r²SCAN+rVV10 predicts that an O atom (bonded to 3 Ir of the surface) of reacted O3 (split into O2 (on Ir) and O (on Ir)) on Ir(111) slab with a p(2×2) array of O adatoms in threefold fcc positions (¼ monolayer) (coverage 0.98 per nm²) (remark: other products may be lower) has a shortest O–Ir bond length to the surface of 2.01 Å, a longest O–Ir(surf) bond length of 2.05 Å and a height along the surface normal, measured from the adsorbate-free slab's topmost heavy atom of 0.1 Å.